Calculated properties

* TbIr2Si2 (I4/mmm): r²SCAN elastic constant C11 337 GPa, elastic constant C12 149 GPa, elastic constant C13 105 GPa, elastic constant C33 314 GPa, elastic constant C44 111 GPa, elastic constant C66 157 GPa
* AgCuPO4 (Pbca, no. 61): r²SCAN elastic constant C11 87.0 GPa, elastic constant C12 68.2 GPa, elastic constant C13 57.2 GPa, elastic constant C22 121 GPa, elastic constant C23 62.5 GPa, elastic constant C33 108 GPa
* Ag7SbSe6 (R3, no. 146): r²SCAN elastic constant C11 73.1 GPa, elastic constant C12 42.6 GPa, elastic constant C13 45.5 GPa, elastic constant C33 75.0 GPa, elastic constant C44 3.7 GPa, elastic constant C14 4.8 GPa
* C5H4N2O7U (P21/c, no. 14): r²SCAN+rVV10 elastic constant C11 43.5 GPa, elastic constant C12 31.5 GPa, elastic constant C13 31.3 GPa, elastic constant C22 112 GPa, elastic constant C23 29.5 GPa, elastic constant C33 34.7 GPa